Computed values

[MS2] Al2SiS (space group I-42d) (remark: doubtful: it includes the strain energy of another functional's geometry): enthalpy of formation = -0.46 eV/atom